Calculated properties

Formula & Case & Functional & Remark & Result \\
\hline
otherwise H-covered Ge(001)-2×1 & reaction I* + H* → HI(g) (recombinative desorption) at neighbouring atoms of two dimers in one row (Ge-I and Ge-H), 2.56 nm² cell & rev-vdW-DF2//r²SCAN+rVV10 & r2SCAN+rVV10 missed its lab check on barriers; no saddle was found & activation energy 2.22 eV \\
α-quartz SiO2(10-10) with 7.6 vicinal silanols per nm² & etch step (*O)3Si(OH) + HCl(g) → (*O)2SiCl(OH) + *OH (HCl breaking the Si-O back bond), 1.31 nm² cell & RPBE//r²SCAN+rVV10 & r2SCAN+rVV10 missed its lab check on barriers & E$_{a}$ (from the adsorbed state) 2.50 eV; ΔE‡ measured from the separated reactants 2.47 eV; reverse barrier 0.51 eV \\
otherwise clean InP(111)A with the 2×2 reconstruction & reaction H2(g) + Cl* → H* + HCl(g) (exchange with a surface group; the molecule's H atom bonds to the surface group's Cl atom, and the rest of the molecule stays on the surface) at a surface In atom, neighbouring P site occupied by H, cell area 1.80 nm² & r²SCAN+rVV10 & not checked against measurements; the products lie above the transition state; the saddle covers only part of the step & reaction barrier referenced to the starting point of the path 0.38 eV; apparent barrier referenced to separated reactants 0.29 eV; overall energy barrier including desorption (largest rise from any state to a later one) 1.43 eV \\
H-Si(110) surface with each top Si atom singly terminated & etch step (*Si)(*SiH)2Si• + CF3I(g) → (*Si)(*SiH)2SiI + CF3(g) (the dangling bond taking I from CF3I), 1.25 nm² surface cell & HSE06-D3(BJ)//r²SCAN+rVV10 & this method missed its lab check on barriers; a barrierless path may exist; semilocal DFT tends to lower or remove radicals' barriers; the saddle may be that of another motion & E$_{a}$ (from the adsorbed state) 0.01 eV; ΔE‡ measured from the separated reactants -0.32 eV; energy barrier for the back reaction from the adsorbed product complex 0.55 eV; overall energy barrier (largest increase from any state to a subsequent one, including desorption) 0.12 eV \\
hydroxylated bixbyite In$_{2}$O$_{3}$(111) with 3.4 bridging OH/nm² & reaction O-InMe(dmp)* + H2O → O-In(OH)(dmp)* + CH4 (co-reactant's ligand exchange; following O-H* + InMe2(dmp) → O-InMe(dmp)* + CH4; the grafted In is bonded to one O and one OH of the surface; dmp = 3-dimethylaminopropyl), 1.78 nm² surface cell & r²SCAN+rVV10 & this method missed its lab check on barriers; a higher saddle may lie on the way; the barrier may be largely the molecule's release from another site; the saddle covers only part of the step & E$_{a}$ from the adsorbed state 1.47 eV; apparent barrier referenced to separated reactants 0.31 eV; reverse barrier height with respect to the products in their adsorbed state 1.32 eV \\
α phase of the clean GaAs(001)-c(4×4) surface & reaction H2S(g) → SH* + H* (dissociative adsorption; SH goes to the Ga atom and H to the As atom) at the two atoms of one dimer (bare Ga and bare As), dimer in the middle position of its block, in-plane cell area 1.28 nm² & rev-vdW-DF2//r²SCAN+rVV10 & r2SCAN+rVV10 missed its lab check on barriers & E$_{a}$ from the adsorbed state 0.73 eV; apparent barrier referenced to separated reactants 0.18 eV; reverse barrier 0.76 eV \\
Si$_{0.5}$Ge$_{0.5}$(100)-(2×1) slab with every dimer atom bonded to a single Cl & etch step H(g) → H (on its neighbour Si), with the surface's Si-Si parted (the first reaction of H• near the Si-Si back bond of (*GeCl)(*Si)2SiCl), near the site: one Si atom starts bonded to Si at 2.36, Si at 2.36, Si at 2.39, Ge at 2.41 Å, 1.22 nm² cell & HSE06-D3(BJ)//r²SCAN+rVV10 with a CCSD(T) cluster correction & this method missed its lab check on barriers; another bond may react more easily; one random arrangement of the alloy; semilocal DFT tends to lower or remove radicals' barriers; the saddle may be that of another motion & E$_{a}$ from the adsorbed state 0.05 eV; energy of the TS referenced to the separated reactants 0.03 eV; reverse barrier 0.93 eV; overall barrier height, max(E$_{j}$ − E$_{i}$) for state j after state i 0.05 eV \\
(0001) surface of β-Si$_{3}$N$_{4}$ terminated by NH$_{2}$ (6.0 nm⁻²) and NH (6.0 nm⁻²) & etch step (*N)2(*NH)Si(OCH3) + H2O(g) → (*N)2(*NH)Si(OH) + CH3OH(g) (H2O replacing OCH3), 1.50 nm² surface cell & HSE06-D3(BJ)//r²SCAN+rVV10 & r2SCAN+rVV10 missed its lab check on barriers; a lower path may exist & E$_{a}$ (from the adsorbed state) 2.57 eV; ΔE‡ measured from the separated reactants 2.09 eV; energy barrier for the back reaction from the adsorbed product complex 2.89 eV \\
bare amorphous InGaZnO4 & reaction Si2Cl6 → SiCl3* + SiCl3* (dissociative adsorption; SiCl3 = trichlorosilyl), 1.16 nm² cell & rev-vdW-DF2//r²SCAN+rVV10 & r2SCAN+rVV10 missed its lab check on barriers; a barrierless path may exist; one patch of a glass that a learned potential made & activation energy E$_{a}$ measured from the adsorbed state 0.04 eV; E(TS) − E(separated reactants) -0.80 eV; reverse barrier 1.72 eV; overall kinetic barrier (largest E$_{later}$ − E$_{earlier}$ over all pairs of states) 0.04 eV \\
InN (0001) growth surface, 2×2, with N adatoms and H surface coverage & reaction Ga(CH3)3(g) + H* → Ga(CH3)2* + CH4(g) (exchange with a surface group; the molecule's C atom bonds to the surface group's H atom, and the rest of the molecule stays on the surface) at a surface N adatom, 1.30 nm² surface cell & rev-vdW-DF2//r²SCAN+rVV10 & not checked against measurements & activation barrier relative to an intermediate 1.70 eV; apparent barrier referenced to separated reactants -0.16 eV; ΔE‡_rev (referenced to an intermediate) 1.68 eV \\
amorphous Si2N2O with 1.7 NH2, 3.4 OH and 3.4 NH per nm² & etch step (*NH)2(*O)SiF + HF(g) → (*NH)(*O)SiF2 + *NH2 (HF breaking the Si-N back bond, with a neighbouring group of the surface as the proton's relay), at a site where one Si atom starts bonded to F at 1.59, O at 1.64, N at 1.69, N at 1.71 Å, 1.18 nm² cell & RPBE//r²SCAN+rVV10 & r2SCAN+rVV10 missed its lab check on barriers; its edge-sharing tetrahedra may be unusually reactive; one patch of a glass that a learned potential made; one site of one small amorphous model; the surface is metastable, as it has a lower form & E$_{a}$ from the adsorbed state 1.50 eV; energy of the TS referenced to the separated reactants 0.95 eV; reverse barrier 1.63 eV; overall barrier height, max(E$_{j}$ − E$_{i}$) for state j after state i 1.50 eV \\
ZnF2(110) & ligand transfer F* + AlCl2(CH3) → Cl* + AlFCl(CH3), which hands Cl to a top Zn atom (originally bonded to 5 F), 1.65 nm² cell & ωB97M-V//r²SCAN+rVV10 & r2SCAN+rVV10 missed its lab check on barriers; no saddle was found & E$_{a}$ from the adsorbed state 2.16 eV \\